Computed values

Crystal; Space group; Case; Functional; Remark; Result
Y2CsF7; Cmmm; v_F^0 defect (site 2 of 3), 40-atom cell; N12; doubtful; "M_tot per cell 0.470 Bohr magnetons; largest atomic spin magnetic moment 0.072 Bohr magnetons"
AlBaSiF; P4/nmm; v_Si^0 defect, 32-atom cell; WC; doubtful: the moment doesn't fit the electron count, so bands are partly filled on this k-mesh; "M_tot per cell 0.883 Bohr magnetons; largest atomic spin magnetic moment 0.088 Bohr magnetons"
NiYO3; Pnma; Pd_Y defect, 1 in 8; HSE06 hybrid DFT; -; M_tot per cell 7 Bohr magnetons
AuMn2CrN; P2; Sb_Au defect, 1 in 6; HSE06 hybrid DFT; -; "M_tot per cell 0.750 Bohr magnetons; largest atomic spin magnetic moment 3.895 Bohr magnetons"
MgMoO4; C2/c; F substituting for O (2-fold site), 1 in 24; rVV10; -; "M_tot per cell 1 Bohr magnetons; largest atomic spin magnetic moment 0.476 Bohr magnetons"
Ca3Co2O6; R-3c; Ir substituting for Co (site 1 of 2), 1 in 8; BLYP; -; "M_tot per cell 12 Bohr magnetons; largest atomic spin magnetic moment 2.693 Bohr magnetons"
BiAg2NaBr6; R3; Pt_Na defect, 1 in 4; r2SCAN+D3(BJ)-ATM; doubtful; M_tot per cell 1 Bohr magnetons
Pt14MnNb; P4/mmm; Al_Pt defect (site 1 of 5), 1 in 28; r2SCAN meta-GGA; doubtful; M_tot per cell 9.451 Bohr magnetons
Cu3P2O8; R3; v_P^0 defect (site 1 of 2), 26-atom cell; r2SCAN+rVV10; not the ground state; "M_tot per cell 7 Bohr magnetons; largest atomic spin magnetic moment 0.739 Bohr magnetons"
B3Si; C2/m; Zn substituting for B (site 4 of 4), 1 in 48; r2SCAN+D4; -; "M_tot per cell 1 Bohr magnetons; largest atomic spin magnetic moment 0.135 Bohr magnetons"
Nb2Sb12Te21; R-3; far pair; MVS; -; "M_tot per cell 4.011 Bohr magnetons; largest atomic spin magnetic moment 1.477 Bohr magnetons"
δ-SrSiO3; -; Lu_Sr defect (site 3 of 3), 1 in 6; DFT (PBEsol); doubtful: the moment doesn't fit the electron count, so bands are partly filled on this k-mesh; "M_tot per cell 0.889 Bohr magnetons; largest atomic spin magnetic moment 0.090 Bohr magnetons"
Al2MgSe4; I-42m; As_Se defect, 1 in 20; PBEsol+SOC; -; "M_tot per cell 0.994 Bohr magnetons; largest atomic spin magnetic moment 0.299 Bohr magnetons; maximum absolute m_orb over all atomic sites 0.006 Bohr magnetons"
AlCr3Mn2Se8; R-3m; v_Mn^0 defect, 28-atom cell; mTASK; -; "M_tot per cell 31 Bohr magnetons; largest atomic spin magnetic moment 4.503 Bohr magnetons"
TlLi2SbBr6; R-3; Te_Br defect, 1 in 18; r2SCAN meta-GGA; -; "M_tot per cell 1 Bohr magnetons; largest atomic spin magnetic moment 0.522 Bohr magnetons"
NiPt5As; Pmmm; Ga_As defect, 1 in 4; r2SCAN meta-GGA; -; M_tot per cell 0.000 Bohr magnetons
RuLaCa2O6; Pc; S_O defect (site 4 of 6), 1 in 24; DFT (PBEsol); not the ground state; "M_tot per cell 12 Bohr magnetons; largest atomic spin magnetic moment 1.648 Bohr magnetons"
SnCrRbSe4; Pm; Ga_Sn defect, 1 in 4; r2SCAN meta-GGA; -; "M_tot per cell 11 Bohr magnetons; largest atomic spin magnetic moment 3.024 Bohr magnetons"
Mo2NaK3O8; P-3m1; F_i^0 defect, 42-atom cell; r2SCAN meta-GGA; -; "M_tot per cell 1 Bohr magnetons; largest atomic spin magnetic moment 0.432 Bohr magnetons"
MgCa2Li4Si2N6; C2/m; In_Si defect, 1 in 4; SCAN; -; "M_tot per cell 1 Bohr magnetons; largest atomic spin magnetic moment 0.187 Bohr magnetons"
ZnCd3Te4; I-42m; Sb_Cd defect (site 1 of 2), 1 in 12; DFT (PBEsol); doubtful; "M_tot per cell 0.190 Bohr magnetons; largest atomic spin magnetic moment 0.043 Bohr magnetons"
Hf5S8Se2; -; v_Se^0 defect in a sheet, 30-atom cell; r2SCAN+D3(BJ); doubtful: the moment doesn't fit the electron count, so bands are partly filled on this k-mesh; "M_tot per cell 0.667 Bohr magnetons; largest atomic spin magnetic moment 0.197 Bohr magnetons"
AlFeRuTa; F-43m; Co_Fe defect, 1 in 8; DFT (PBEsol); doubtful; "M_tot per cell 0.185 Bohr magnetons; largest atomic spin magnetic moment 0.050 Bohr magnetons"
TaRhO4; P2/c; Mn_Rh defect, 1 in 4; OFR2; -; "M_tot per cell 4.001 Bohr magnetons; largest atomic spin magnetic moment 3.648 Bohr magnetons"
YLiF4; I41/a; Li_Y^0 defect, 24-atom cell; r2SCAN meta-GGA; -; "M_tot per cell 2 Bohr magnetons; largest atomic spin magnetic moment 0.524 Bohr magnetons"
Ti8C4N; R-3m; Mn_Ti defect (4-fold site), 1 in 16; HSE03; -; "M_tot per cell 3.209 Bohr magnetons; largest atomic spin magnetic moment 2.953 Bohr magnetons"
high-pressure delta-V2O5; -; Rh_V defect, 1 in 8; r2SCAN meta-GGA; -; "M_tot per cell 2 Bohr magnetons; largest atomic spin magnetic moment 0.771 Bohr magnetons"
trigonal GeSb4Te7; -; Pt_Sb defect (site 1 of 2), 1 in 16; DFT-LDA; doubtful; "M_tot per cell 0.000 Bohr magnetons; largest atomic spin magnetic moment 0.000 Bohr magnetons"
MnMg6O8; Fm-3m; v_O^0 defect (5-fold site), 30-atom cell; TASK; -; "M_tot per cell 6 Bohr magnetons; largest atomic spin magnetic moment 3.472 Bohr magnetons"
Li2CsH3O3; P21/m; P_O defect (site 2 of 3), 4.17% P; DFT (PBEsol); doubtful: it relaxed to a cell whose proportions differ from the given one's by over 8%; "M_tot per cell 1 Bohr magnetons; largest atomic spin magnetic moment 0.115 Bohr magnetons"
monoclinic CaGe2O5; -; P_O defect (site 1 of 3), 1 in 20; DFT (PBEsol); -; "M_tot per cell 1 Bohr magnetons; largest atomic spin magnetic moment 0.429 Bohr magnetons"
InHgTlCl6; P312; In_i^0 defect, 27-atom cell; AM05; -; "M_tot per cell 1 Bohr magnetons; largest atomic spin magnetic moment 0.348 Bohr magnetons"